First-principles data

crystal & system & functional & remark & effective Bader charge at the TS geometry of the Ta atom taking part in the reaction [e] & effective Bader charge at the TS geometry of the N atom taking part in the reaction [e] & effective Bader charge at the TS geometry of the S atom taking part in the reaction [e] & effective Bader charge at the TS geometry of the H atom taking part in the reaction [e] \\
\hline
(101)-oriented alpha-cristobalite SiO2 with a silanol number of 4.9 OH/nm2 (all single silanols) & reaction O-Ta(NMe2)4* + H2S → O-Ta(NMe2)3(SH)* + HNMe2 (co-reactant's ligand exchange; following O-H* + Ta(NMe2)5 → O-Ta(NMe2)4* + HNMe2; the grafted Ta is bonded to one O of the surface), lateral cell size 1.63 nm² & r²SCAN+rVV10 & charges from the smooth valence density & 2.63 & -1.24 & -0.33 & 0.27 \\